Calculated properties

Mg diffusion along the coincidence interface between Cu (111) and the (0001) face of β-Si3N4, 9:1 lattice match, 0° rotation, strains of -0.3% and -0.3% in Si3N4 by DFT-PBEsol (remark: the same calculation in r2SCAN missed its lab check; an idealized interface) => relative energy of substitutional Mg, referenced to the most stable Mg state there 0.00 eV, E(Mg_Cu + V_Cu pair) − E(most stable Mg state there) 0.27 eV
Ga-Zn-O in the amorphous phase (Ga:Zn at. ratio 1:2), O atom (bonded to 1 Ga and 3 Zn at 1.92 to 2.06 Å), non-defective cell, melt-quench realization 3 by r2SCAN with semicore states (remark: such values missed their lab check; a learned potential made the glass) => ¹⁷O C_Q -1.97 MHz
wurtzite AlN (P63mc), S on N's site next to Ti on Al's site, charge +1, spin 1/2, about Cs symmetry, nucleus: Ti with 4 N at 1.91 to 2.38 Å and 1 S at 2.36 Å, part of the defect and with the most spin by DFT-HSE06 (remark: not checked against measurements) => ⁴⁷Ti QCC -31.4 MHz, nuclear quadrupole coupling asymmetry η 0.68
zinc-blende gallium(III) arsenide (F-43m, #216), nearest-neighbor Ga_As–Ga_As pair, charge +1, spin 1/2, about Cs symmetry, nucleus: Ga with 3 As at 2.45 to 2.54 Å and 1 Ga at 2.56 Å, 5.14 Å from the atom with the most spin by PBEsol on HSE06 geometries (remark: the ground state is unsure) => atomic spin population (Voronoi partitioning) -0.004 electrons
a free-standing (011) film of 8 cation layers cut from antipolar orthorhombic (Pbca) Hf0.5Zr0.5O2, indexed on a 10.0 × 5.2 × 5.1 Å cell, Hf and Zr in alternate planes, with 6 H2O taken up on each face per 73 Å² cell by r2SCAN+rVV10 (remark: not checked against measurements; some molecules are loosely bound and turn easily; sensitive to the arrangement of H) => interlayer spacing between cation layers 7 and 8 (numbered from the surface with the higher vacuum level) 1.772 angstrom
Ga_As near the Al2O3/cation-terminated In0.5Ga0.5As(001) interface, interface 1, upper (001) surface of In0.5Ga0.5As, cation-terminated, adjoining Al2O3: site 2.6 Å within In0.5Ga0.5As, bonded to 2 Ga + 2 In by DFT-HSE06 (remark: one site in one model; one charge is only metastable; includes a wider rearrangement of the stack; this method missed its lab check) => defect transition level above the valence band of In0.5Ga0.5As for charge -1 → -2, without lattice relaxation after the transition 1.34 eV, energy gained by relaxing the defect in charge state -2 from the geometry of charge state -1 0.39 eV, defect transition level above the valence band of In0.5Ga0.5As for charge -2 → -1, without lattice relaxation after the transition 0.61 eV, energy gained by relaxing the defect in charge state -1 from the geometry of charge state -2 0.34 eV, 1D configuration coordinate offset ΔQ, charge states -1/-2 4.4 amu^½ Å
amorphous phase of In-Ga-Zn-O with 1:3:6 cation stoichiometry, O atom (neighbours Ga at 1.90 Å (which has 4 O), Zn at 1.99 Å (4 O), Zn at 2.07 Å (4 O), Zn at 2.10 Å (4 O); 2.2 Å from the defect) at an O vacancy (charge +2; the missing O was bonded to 2 Ga and 1 Zn; nearest metals Ga at 2.0 Å, Zn at 2.5 Å, Zn at 3.1 Å, Ga at 3.2 Å and Zn at 3.4 Å), broadened by 1 eV, energy scale aligned to the experimental peak of ZnO by r2SCAN with a full core hole (remark: such values missed their lab check; a learned potential made the glass; includes a lasting rearrangement of the glass) => O K-edge onset energy (σ = 0.25 Mb) 532.26 eV, E_centroid (O K-edge XAS, 528–548 eV) 538.70 eV, position of the 1st of 3 absorption peaks at the O K edge 533.8 eV, O K-edge absorption peak energy (2nd of 3 peaks) 535.4 eV, E_peak (O K-edge absorption, peak 3 of 3) 545.5 eV
bixbyite In2O3 (Ia-3), Pt on In's site, S6-symmetric In site, charge +2, 1 unpaired electron, no free-carrier scattering, 1e20 defects/cm³ by r2SCAN + T-matrix and Boltzmann transport (remark: this method missed its lab check on dopants that give free carriers; the defect's scattering is probably a little low; leaves out scattering by the defect's spin or reorientation; sensitive to a small gap between the defect's levels) => phonon thermal conductivity at 300 K with mean free paths limited to 20 nm by boundary scattering 3.54 W/m-K, phonon thermal conductivity at 300 K with mean free paths limited to 100 nm by boundary scattering 5.86 W/m-K, phonon thermal conductivity at 300 K with mean free paths limited to 1000 nm by boundary scattering 9.83 W/m-K
hydroxylated α-Al2O3(0001) (15.3 bridging OH/nm²), band of the antisymmetric deformation of CH3 bonded to C (mixed with the scissor of CH2 bonded to two C; 2 modes per cell) at the reacting site after the step O-H* + Si(nPr)Cl3 → O-Si(nPr)Cl2* + HCl, slab model with a cell area of 1.4 nm² by r2SCAN+rVV10 (remark: such values missed their lab check in r2SCAN+rVV10; the product may have lower forms) => mean harmonic wavenumber weighted by IR intensity 1486 1/cm, harmonic frequency of the deuterated isotopologue (D replacing H) 1071 1/cm
tin-doped InP (F-43m) with a dopant concentration of 3.1×10²⁰ atoms/cm³ (1.56% of the phosphorus replaced), non-SOC calculation, ordered array of charge-neutral dopants, undoped r2SCAN+rVV10 cell parameters by LAK on r2SCAN geometries (remark: not checked against measurements; its carriers are neither clearly free nor bound; the valence band edge is ill-defined) => calculated ⟨E⟩ − E_v of the minority-spin impurity band in the bandgap 0.23 eV, calculated low-energy edge of the spin-minority impurity band (IB) in the forbidden gap, measured from the VB top 0.01 eV, calculated E_top − E_VBM of the minority-spin in-gap impurity band 0.40 eV, occupancy of the minority-spin in-gap impurity band 67 %, proportion of the impurity-induced minority-spin gap states residing on tin 27 %, percentage of the dopant-induced minority-spin band in the gap residing on the atoms next to tin 22 %
bare Cu(100) surface, Br atom (bonded to 4 Cu of the surface) of reacted HBr (split into Br (on Cu) and H (on Cu)), coverage = 0.99/nm2 by PBEsol ΔSCF on r2SCAN+rVV10 geometries (remark: other products may be lower) => E_B(Br 3d5/2) (E_F = 0, calibrated to one experimental line) 69.20 eV
uncovered (110) surface of SnO2 with the rutile structure, ordered monolayer of the phosphonic acid C12H24F3O3P (R-PO(OH)2 → RPO3H* + H*, R = 12,12,12-trifluorododecyl, H* on a surface anion), 2-molecule cell, 4.66 molecules/nm² by optB88-vdW on rev-vdW-DF2 geometries (remark: not checked against measurements; sensitive to the slab's thickness; not every molecule is bonded to the surface) => monolayer formation energy per molecule from the uncoated substrate and the vapor (negative values favorable) -4.03 eV
Hf0.5Zr0.5O2 (polar orthorhombic Pca2₁) doped with Mg on 6.25% of the cation sublattice and charge-balanced by vacancies on 3.12% of O sites, (111) film, +2% biaxial strain, one Hf15Zr15Mg2O62 SQS by r2SCAN+rVV10 => mean Bader charge on Mg atoms 1.76 e
rearranged form of amorphous HfO2 with F, then modified (O replaced by 2 F: 1.7 per nm²), recoil ejection of HfF from the surface, outward-normal kick to the whole HfF group, 5 Hf-O and 2 Hf-F bonds to the surface, Hf 3.35 Å below the highest atom, 1.19 nm² cell, 0 K by DFT-r2SCAN (remark: not checked against measurements; a learned potential made the glass) => energy required to fully detach neutral HfF without re-optimisation of either fragment 20.42 eV
product complex in the Ta(CH2)(CH3)2Cl2 + NH3 abstraction channel of the gas-phase Ta(CH3)3Cl2 + NH2 reaction, total electron spin 1/2 by r2SCAN-D4//ωB97X-D3(BJ) (remark: not checked against measurements) => enthalpy at 298 K with respect to the infinitely separated reactants -79.9 kJ/mol
Ga-Zn-O in the amorphous phase (Ga:Zn at. ratio 5:1), Zn atom (with a share of the trapped electrons; neighbours O at 1.96, 2.01 and 2.04 Å; nearest metal Ga at 2.54 Å; 2.29 Å from the defect) at interstitial H (charge -1; as a hydroxyl; nearest metals Zn at 2.3 Å, Ga at 2.3 Å, Ga at 2.4 Å, Ga at 2.7 Å and Ga at 3.0 Å) by HSE06 on r2SCAN geometries (remark: such values missed their lab check; a learned potential made the glass; metals trap two of the electrons; includes a lasting rearrangement of the glass; the sign means little, as η is near 1) => ⁶⁷Zn C_Q -17.4 MHz, asymmetry parameter of the nuclear quadrupole interaction 0.97
a Si dangling bond (backed by three C) near the interface of SiO2 on the polar faces of 4H-SiC, 0.8 Å into the 4H-SiC from interface 1, the Si face, (0001), of 4H-SiC against SiO2, total charge -1, reaction: Si-H → bare Si + H in a nearby bond by DFT-HSE06 (remark: one path at one site in one model; the climb out of an intermediate well exceeds this barrier; more than one step, with one saddle converged; this method missed its lab check) => back-reaction barrier, E_b,rev 0.14 eV
amorphous phase of In-Ga-Zn-O with 2:1:3 cation stoichiometry, Zn atom (bonded to 4 O; 2.79 Å from the defect) at an O vacancy holding one H (charge -1; as H on metal; the missing O was bonded to 3 In and 1 Zn; nearest metals In at 2.0 Å, Zn at 2.4 Å, In at 2.4 Å, In at 2.5 Å and Zn at 2.9 Å) by DFT-r2SCAN (remark: not checked against measurements; a learned potential made the glass; metals trap two of the electrons, and in HSE06 such forms are almost never as stable as charge +1; includes a lasting rearrangement of the glass; without the cell's charged background, about 0.2 eV higher per unit of positive charge; with the core hole its sign may differ) => Zn 1s BE shift (initial state only) vs. mean Zn BE of the defect-free film -0.07 eV, Zn 1s BE shift (initial state only, same atom, defective minus pristine) 0.12 eV
w-GaN:Fe with Fe at 16.7% of cation sites, zero external stress, random alloy modelled by one Ga40Fe8N48 SQS by DFT-r2SCAN (remark: the same calculation in HSE06 missed its lab check; an electronic state is unsure) => calculated E_g (counting any defect levels) 0.87 eV
short-circuited Mo(110)/ZrO2(001)/Mo(110) capacitor with a polar Pca2_1 film, 8 cation planes thick, bcc Mo strained to fit the film, abrupt single-domain model, polarization counted from cubic fluorite, with 1/2 O added and 1/2 H added for each outermost cation at its top interface, polarized away from the top interface by r2SCAN+rVV10 (remark: not checked against measurements) => polarisation along the film normal at mid-thickness as a proportion of its bulk value 102 %
gas-phase oxidative addition of H2 to RhH(PF3)3 to form RhH3(PF3)3 by PW6B95-D3(BJ)//ωB97X-D3(BJ) (remark: the same calculation in ωB97M-V missed its lab check on activation energies; DFT didn't confirm the whole path) => H(TS) − ΣH(isolated starting reactants) at 298 K for step 2 of 2 on the singlet path -11.9 kJ/mol
Ga-Zn-O in the amorphous phase (Ga:Zn at. ratio 1:5), O atom (bonded to 1 Ga and 2 Zn; 3.23 Å from the defect) at interstitial H (charge -1; as a hydroxyl; nearest metals Zn at 2.5 Å, Zn at 2.6 Å, Zn at 2.7 Å, Zn at 2.8 Å and Zn at 2.9 Å) by DFT-r2SCAN (remark: not checked against measurements; a learned potential made the glass; metals trap two of the electrons, and in HSE06 such forms are almost never as stable as charge +1; includes a lasting rearrangement of the glass; without the cell's charged background, about 0.2 eV higher per unit of positive charge; with the core hole its sign may differ) => O 1s BE shift (initial state only) vs. mean O BE of the defect-free film -0.27 eV, O 1s BE shift (initial state only, same atom, defective minus pristine) -0.16 eV
bare Cu2O(111), C atom (bonded to 3 H and C; one of 2 alike) of intact adsorbed Ru(EtCp)2, coverage 0.81 per nm² by HSE06 ΔSCF on r2SCAN+rVV10 geometries (remark: not checked against measurements; another termination may be more stable; the surface is metastable, as it has a lower form) => core-level C 1s binding-energy shift (relative to C bonded to 3 H and C in gaseous Ru(EtCp)2) -0.24 eV
α-cristobalite SiO2(101) surface with 4.9 NH2/nm², band of the Si-N stretch of NH2 bonded to Hf and Si (2 modes per cell) at the reacting site after the step N-H* + HfCl4 → N-HfCl3* + HCl, slab model with a cell area of 1.6 nm² by DFT-PBEsol (remark: one of several forms of this termination; the product may have lower forms) => average interatomic distance in the bonds that stretch 1.748 angstrom
HfO2 (polar orthorhombic Pca2₁) doped with Mg on 6.25% of the cation sublattice and charge-balanced by vacancies on 3.12% of O sites, biaxially strained (0%) (111) film, single Hf30Mg2O62 SQS, coherent polarization reversal, O-crossing path through Pbcm (cation planes traversed) by r2SCAN+rVV10 (remark: not checked against measurements) => barrier height for polarization switching 172.3 meV per formula unit, relative energy of the reversed state (initial state = 0, dopants not redistributed) 18.9 meV per formula unit, c-axis spontaneous polarization, half the polarization change on switching 69.3 μC/cm2, P_s along the film normal 40.4 μC/cm2
Ga-Zn-O in the amorphous phase (Ga:Zn at. ratio 2:1), O atom (of a hydroxyl; neighbours Ga at 1.89 Å (which has 4 O), Ga at 2.14 Å (5 O); H at 0.979 Å; 0.98 Å from the defect) at interstitial H (charge +1; as a hydroxyl; nearest metals Ga at 2.3 Å, Ga at 2.6 Å, Ga at 2.7 Å, Ga at 3.1 Å and Ga at 3.3 Å), broadened by 1 eV, energy scale aligned to the experimental peak of ZnO by r2SCAN with a full core hole (remark: such values missed their lab check; a learned potential made the glass; includes a lasting rearrangement of the glass) => O K-edge onset energy (σ = 0.25 Mb) 533.68 eV, E_centroid (O K-edge XAS, 528–548 eV) 539.33 eV, X-ray energy at which the O K-edge absorption has its only peak 536.1 eV
pristine Ir(111), band of the Zn-C stretch of CH2 bonded to C and Zn (one mode per cell) at the reacting site before the step ZnEt* → Zn* + Et* (earlier: ZnEt2 dissociates at its bond to Et), slab model with a cell area of 1.0 nm² by DFT-PBEsol => average interatomic distance in the bonds that stretch 1.950 angstrom
single silver atom supported on bare m-ZrO2(-111) by r2SCAN+rVV10 (remark: this method missed its lab check on barriers) => minimum activation energy for surface diffusion by hopping 0.319 eV
cubic InP (indium(III) phosphide) (F-43m, #216), lithium interstitial at the In-core 30-degree Shockley partial, Burgers vector 1/6⟨112⟩, line along ⟨110⟩, glide plane (111), core structure: glide set, with its core atoms paired along the line, one defect per 16.7 Å of line by DFT-r2SCAN => shortest bond length of Li at the dislocation core in the +1 charge state 2.59 angstrom, Löwdin atomic charge of Li at the dislocation core (defect charge state +1) 0.77 e, core-centre distance of the minimum-energy site, charge +1 2.1 angstrom, excess Voronoi volume, in the undecorated dislocation core, of the lowest-energy site for defect charge +1 2.1 %
isolated Ag_ad on H:Ge(100)-(2×1) (one Ge–H bond per dimer atom) by r2SCAN+rVV10 (remark: this method missed its lab check on metal adatoms; it lies within the top layers, so is no ordinary adatom; may depend on the cell and k-mesh) => adsorption energy relative to the free atom (negative = bound) -1.207 eV
cubic RuSi (ruthenium monosilicide) (Pm-3m, #221), W dissolved, chemical potentials bounded by the elemental phases or spontaneous vacancy formation, competing compounds not considered by DFT-r2SCAN (remark: not checked against measurements) => Q_int (equilibrium, Ru-rich, from the most stable site) 9.46 eV, Q_int (equilibrium, Si-rich, from the most stable site) 9.73 eV
amorphous In-Ga-Zn oxide (In:Ga:Zn = 3:2:1), O atom (bonded to 4 In at 2.08 to 2.18 Å), defect-free, quenched sample 8 by r2SCAN with semicore states (remark: such values missed their lab check; a learned potential made the glass) => ¹⁷O C_Q -1.93 MHz